Calculated properties

SG4 gives zinc metasilicate ilmenite (+1% biaxial strain in the (10-10) plane) a CBM effective mass of 0.34 mₑ.